Calculated properties

r²SCAN+rVV10 on rescaled rev-vdW-DF2 geometries gives Mo(100) with one Mo atom 4.6 Å below the surface replaced by Ag (remark: the same calculation in rev-vdW-DF2 missed its lab check on pure metals) a substitution energy (Ag taken from solid Ag, Mo returned to solid Mo) of 2.17 eV. RPBE on rescaled rev-vdW-DF2 geometries gives Si/Ti-terminated TiSi(210) with one Ti atom 3.1 Å below the surface replaced by C (axes b < c < a, C relaxes off the site) (remark: the same calculation in rev-vdW-DF2 missed its lab check on pure metals) a substitution energy (C taken from gaseous CH4 minus 2 H2, Ti returned to solid Ti) of 5.57 eV and a segregation energy (from the like site 5.1 Å deep, negative if this site is favored) of -0.33 eV. r²SCAN+rVV10 on rescaled rev-vdW-DF2 geometries predicts that substitutional Sc at the Mo site 1.2 Å below the Si-terminated (10-11) surface of hexagonal MoSi2 (remark: the same calculation in rev-vdW-DF2 missed its lab check on pure metals) has a substitution energy (Sc taken from solid Sc, Mo returned to solid Mo) of -0.34 eV and a segregation energy (from the like site 4.6 Å deep, negative if this site is favored) of -1.00 eV. rev-vdW-DF2 gives Cu_N in the outermost plane of the TiN(100) surface (Cu relaxes off the site) (remark: this method missed its lab check on pure metals) a substitution energy (Cu taken from solid Cu, N returned to gaseous NH3 minus 3/2 H2) of 2.71 eV.